Computed values

Compound & Space group & Method & Formation energy [eV atom⁻¹] \\
\hline
LaAsTe & Pnma, no. 62 & DFT-r2SCAN & -1.51 \\